{"formula": "ordered ZrSe0.5S0.5", "sg": "Imma", "xc": "HSEsol", "remark": "doubtful: it includes the strain energy of another functional's geometry", "ZrS–ZrSe mixing energy (P4/nmm endmembers as reference) [meV/atom]": 20.64}